Calculated properties

The reaction Bi(CH3)3(g) → Bi(CH3)2* + CH3* (dissociative adsorption; Bi(CH3)2 goes to the As atom and CH3 to the Ga atom) at two bonded surface atoms (bare Ga and bare As) on clean GaAs(110) (1.35 nm² cell) was studied in r2SCAN+rVV10, where its Bi-As distance at the transition state (a bond that the reaction forms) equals 3.21 Å, its C-Ga distance at the transition state (a bond that the reaction forms) equals 2.08 Å, its Bi-C distance at the transition state (a bond that the reaction breaks) equals 2.88 Å and its lower bound on the transition state's imaginary frequency equals 95 cm-1.